Calculated properties

compound & symmetry & system & experimental value & method & B$_{0}$ [GPa] \\
\hline
actinium(III) chloride & No. 176 & - & - & r2SCAN+rVV10 & 32 \\
Pa2Pt2In & P4/mbm & - & - & r²SCAN & 150 \\
Si$_{5}$Y$_{3}$ & No. 189 & - & - & GGA-PBE & 79 \\
GeIrNb & No. 62 & - & - & r²SCAN & 242 \\
CoO$_{3}$V & No. 2 & - & - & r2SCAN+U & 186 \\
GdMoC2 & Pnma & - & - & r²SCAN & 199 \\
Hg$_{2}$K$_{3}$O$_{8}$Sc$_{3}$ & No. 2 & - & - & r²SCAN & 64 \\
B$_{6}$Ca$_{2}$Eu & No. 191 & - & - & r²SCAN & 120 \\
Ag$_{3}$Cs$_{2}$P$_{2}$Tl & No. 160 & - & - & r2SCAN+rVV10 & 30 \\
Hf3Ni2CuGa3 & P-62m & - & - & r²SCAN & 156 \\
sodium metagallate & No. 227 & - & - & r²SCAN & 150 \\
ClP$_{8}$ & No. 12 & - & - & r2SCAN+rVV10 & 28 \\
IrMoOs & No. 11 & - & - & r²SCAN & 362 \\
Cl$_{4}$Cr$_{2}$O$_{2}$Zn & No. 14 & - & - & r2SCAN+rVV10 & 37 \\
CrN$_{4}$V$_{3}$ & No. 187 & spin-restricted & - & GGA-PBE & 338 \\
Ga$_{4}$LiPt$_{2}$ & No. 123 & - & - & r²SCAN & 119 \\
Ag$_{5}$Au$_{3}$Hg$_{4}$P$_{8}$ & No. 10 & - & - & r2SCAN+rVV10 & 72 \\
lead(II) titanate & No. 148 & - & PbTiO3 (tetragonal perovskite, P4mm): bulk modulus = 85.7 GPa (X-ray diffraction) & r2SCAN+rVV10 & 47 \\
GePd$_{3}$Rh$_{3}$Sn$_{2}$ & No. 189 & - & - & r²SCAN & 169 \\
MoNi & P21/m & - & - & r²SCAN & 258 \\
Rb2PtBr4 & P4/mmm & - & - & r2SCAN+rVV10 & 14 \\
lithium fluoride & No. 194 & - & LiF (NaCl structure, Fm-3m): bulk modulus = 66.51 GPa (ultrasonic) & r²SCAN & 77 \\
Gd2NiAs2 & P63/mmc & - & - & r²SCAN & 98 \\
CuHfTe$_{3}$Tl & No. 11 & - & - & r2SCAN+rVV10 & 35 \\